formula  space group  functional  Wannier exciton Bohr radius a_X [Å]  exciton binding energy in the hydrogenic Wannier model [eV]
CuAu-type copper gallium disulfide  -  the Wannier-Mott model (on r²SCAN's masses and permittivity)  31.2  0.032
KSnN  P63mc  the Wannier-Mott model (on r²SCAN's masses and permittivity)  19.8  0.055
antiperovskite rubidium auride oxide  -  the Wannier-Mott model (on r²SCAN's masses and permittivity)  9.1  0.171
tetragonal BaIn2Te4  I422  the Wannier-Mott model (on r²SCAN's masses and permittivity)  17.0  0.058
tetragonal SrCuSeF  P4/nmm  the Wannier-Mott model (on r²SCAN's masses and permittivity)  12.9  0.106
TaNb5As4Se10  I4mm  the Wannier-Mott model (on r²SCAN's masses and permittivity)  30.9  0.012
Al3PS3  Cm  the Wannier-Mott model (on r²SCAN's masses and permittivity)  9.3  0.147
rhombohedral Sr2BiAlO6  R-3  the Wannier-Mott model (on r²SCAN's masses and permittivity)  5.6  0.275
tetragonal K2HgSnTe4  I-42m  the Wannier-Mott model (on r²SCAN's masses and permittivity)  15.7  0.063
orthorhombic CsCd2Br5  Cmmm  the Wannier-Mott model (on r²SCAN's masses and permittivity)  9.2  0.198
orthorhombic Ag5SbSe4Br2  Amm2  the Wannier-Mott model (on r²SCAN's masses and permittivity)  26.0  0.034
cubic BaGa3SCl3  Pm-3m  the Wannier-Mott model (on r²SCAN's masses and permittivity)  24.1  0.043
cubic cesium trichlorostannate  Pm-3m  the Wannier-Mott model (on r²SCAN's masses and permittivity)  49.8  0.028
Na4HgAs2  R-3m  the Wannier-Mott model (on r²SCAN's masses and permittivity)  16.5  0.077
monoclinic AgPb2Br5  C2/c  the Wannier-Mott model (on r²SCAN's masses and permittivity)  6.2  0.203
zinc aluminate spinel  -  the Wannier-Mott model (on r²SCAN's masses and permittivity)  6.5  0.346
NaCdAs  Pnma  the Wannier-Mott model (on r²SCAN's masses and permittivity)  274.4  0.002
hexagonal Na2LiP  P63/mmc  the Wannier-Mott model (on r²SCAN's masses and permittivity)  21.1  0.058
Li2MgSnSe4  Pmn21  the Wannier-Mott model (on r²SCAN's masses and permittivity)  11.8  0.127
tetragonal titanium nitride fluoride  I41md  the Wannier-Mott model (on r²SCAN's masses and permittivity)  6.2  0.197
BaCuSeF  P4/nmm  the Wannier-Mott model (on r²SCAN's masses and permittivity)  9.2  0.146
tetragonal Cu2MgGeSe4  I-4  the Wannier-Mott model (on r²SCAN's masses and permittivity)  67.0  0.011
orthorhombic Ga4As2Se3  Imm2  the Wannier-Mott model (on r²SCAN's masses and permittivity)  44.2  0.019
CuAu-I GaAlAs2  -  the Wannier-Mott model (on r²SCAN's masses and permittivity)  75.0  0.010
hexagonal WMo2Se6  P-6m2  the Wannier-Mott model (on r²SCAN's masses and permittivity)  12.1  0.056
ZnIn2Te4  I-42m  the Wannier-Mott model (on r²SCAN's masses and permittivity)  54.0  0.016
orthorhombic mercuric bromoiodide  Cmc21  the Wannier-Mott model (on r²SCAN's masses and permittivity)  8.0  0.195
hexagonal Li10N3Br  P-6m2  the Wannier-Mott model (on r²SCAN's masses and permittivity)  6.3  0.255
tetragonal thallous chloride  I41/amd  the Wannier-Mott model (on r²SCAN's masses and permittivity)  10.3  0.148
Na3PS4  I-43m  the Wannier-Mott model (on r²SCAN's masses and permittivity)  5.8  0.310
cubic Tl4I3Br  Pm-3m  the Wannier-Mott model (on r²SCAN's masses and permittivity)  19.1  0.067
Li3BaCd2P3  R3m  the Wannier-Mott model (on r²SCAN's masses and permittivity)  39.2  0.020